Simulation summary

* intermetallic NiAuZn3 [P2_1/m, #11]: DFT-r2SCAN width of the energy range where the principal components of Re ε differ in sign 0.00 eV, interband ε2 averaged over 800–2500 nm 36
* samarium ruthenium boride SmRu3B2 [P6/mmm, #191]: DFT-r2SCAN width of the energy range where the principal components of Re ε differ in sign 0.00 eV, interband ε2 averaged over 800–2500 nm 46
* intermetallic YCu5Ga2 [Immm, #71]: DFT-r2SCAN width of the energy range where the principal components of Re ε differ in sign 0.00 eV, interband ε2 averaged over 800–2500 nm 46
* palladium gallium germanide PdGa6Ge2 [P-62m, #189]: DFT-r2SCAN width of the energy range where the principal components of Re ε differ in sign 0.00 eV, interband ε2 averaged over 800–2500 nm 89
* intermetallic MgNiPdZn [I-4m2, #119]: DFT-r2SCAN width of the energy range where the principal components of Re ε differ in sign 0.00 eV, interband ε2 averaged over 800–2500 nm 23
* intermetallic Ca2NiPd3Sn4 [P-4m2, #115]: DFT-r2SCAN width of the energy range where the principal components of Re ε differ in sign 0.00 eV, interband ε2 averaged over 800–2500 nm 38
* intermetallic YMg6Hf [Cmmm, #65]: DFT-r2SCAN width of the energy range where the principal components of Re ε differ in sign 0.00 eV, interband ε2 averaged over 800–2500 nm 33
* intermetallic SrIrIn2 [Cmcm, #63]: DFT-r2SCAN width of the energy range where the principal components of Re ε differ in sign 0.00 eV, interband ε2 averaged over 800–2500 nm 27
* intermetallic Y2ScPt2 [P4/mbm, #127]: DFT-r2SCAN width of the energy range where the principal components of Re ε differ in sign 0.00 eV, interband ε2 averaged over 800–2500 nm 45
* La5GeSe4 [I4/m]: r2SCAN+rVV10 width of the energy range where the principal components of Re ε differ in sign 0.00 eV, interband ε2 averaged over 800–2500 nm 3.0
* hafnium zirconium arsenide HfZr3As4 [P3m1, #156]: DFT-r2SCAN width of the energy range where the principal components of Re ε differ in sign 0.00 eV, interband ε2 averaged over 800–2500 nm 36
* intermetallic LaCu2ZnAl [I-4m2, #119]: DFT-r2SCAN width of the energy range where the principal components of Re ε differ in sign 0.00 eV, interband ε2 averaged over 800–2500 nm 43
* Cs3Au2Br7 [I4/mmm]: r2SCAN+rVV10 width of the energy range where the principal components of Re ε differ in sign 0.75 eV, interband ε2 averaged over 800–2500 nm 5.1
* PdAuBi2 [P-3m1]: DFT-r2SCAN width of the energy range where the principal components of Re ε differ in sign 0.00 eV, interband ε2 averaged over 800–2500 nm 49
* intermetallic TiTa3Mo2 [P4/mmm, #123]: DFT-r2SCAN width of the energy range where the principal components of Re ε differ in sign 0.00 eV, interband ε2 averaged over 800–2500 nm 46
* calcium magnesium palladium germanide Ca2MgPd4Ge3 [P-4m2, #115]: DFT-r2SCAN width of the energy range where the principal components of Re ε differ in sign 0.00 eV, interband ε2 averaged over 800–2500 nm 35
* intermetallic LaCu9Al4 [I4/mcm, #140]: DFT-r2SCAN width of the energy range where the principal components of Re ε differ in sign 0.00 eV, interband ε2 averaged over 800–2500 nm 47
* ScNi4P2 [P42/mnm]: DFT-r2SCAN width of the energy range where the principal components of Re ε differ in sign 0.00 eV, interband ε2 averaged over 800–2500 nm 43
* intermetallic La2ZnAl [Pmm2, #25]: DFT-r2SCAN width of the energy range where the principal components of Re ε differ in sign 0.00 eV, interband ε2 averaged over 800–2500 nm 41
* copper aluminum germanide Cu6AlGe [Pmm2, #25]: DFT-r2SCAN width of the energy range where the principal components of Re ε differ in sign 0.00 eV, interband ε2 averaged over 800–2500 nm 31
* barium gold gallium germanide BaAuGa2Ge [P4mm, #99]: DFT-r2SCAN width of the energy range where the principal components of Re ε differ in sign 0.00 eV, interband ε2 averaged over 800–2500 nm 40
* intermetallic CuAuZn3 [Cmcm, #63]: DFT-r2SCAN width of the energy range where the principal components of Re ε differ in sign 0.00 eV, interband ε2 averaged over 800–2500 nm 34
* YNiRuSi2 [I-4m2]: DFT-r2SCAN width of the energy range where the principal components of Re ε differ in sign 0.00 eV, interband ε2 averaged over 800–2500 nm 33
* V4C3 [R-3m]: DFT-r2SCAN width of the energy range where the principal components of Re ε differ in sign 0.00 eV, interband ε2 averaged over 800–2500 nm 51
* intermetallic YMg5Ir [Cmcm, #63]: DFT-r2SCAN width of the energy range where the principal components of Re ε differ in sign 0.00 eV, interband ε2 averaged over 800–2500 nm 57
* lanthanum platinum zinc silicide La2Pt4ZnSi3 [P-4m2, #115]: DFT-r2SCAN width of the energy range where the principal components of Re ε differ in sign 0.00 eV, interband ε2 averaged over 800–2500 nm 33
* intermetallic Zn7GaAl4 [P-3m1, #164]: DFT-r2SCAN width of the energy range where the principal components of Re ε differ in sign 0.00 eV, interband ε2 averaged over 800–2500 nm 67
* intermetallic Mg2Au2Sn [P4/mbm, #127]: DFT-r2SCAN width of the energy range where the principal components of Re ε differ in sign 0.00 eV, interband ε2 averaged over 800–2500 nm 54
* intermetallic Sc3Mg3In2 [Pm, #6]: DFT-r2SCAN width of the energy range where the principal components of Re ε differ in sign 0.00 eV, interband ε2 averaged over 800–2500 nm 34
* intermetallic CaCo3Ga2 [P6/mmm, #191]: DFT-r2SCAN width of the energy range where the principal components of Re ε differ in sign 0.00 eV, interband ε2 averaged over 800–2500 nm 36
* Sr2Pt4Ge3Si [P-4m2, #115]: DFT-r2SCAN width of the energy range where the principal components of Re ε differ in sign 0.00 eV, interband ε2 averaged over 800–2500 nm 35
* intermetallic Ca2Rh5Sn4 [Fmmm, #69]: DFT-r2SCAN width of the energy range where the principal components of Re ε differ in sign 0.00 eV, interband ε2 averaged over 800–2500 nm 37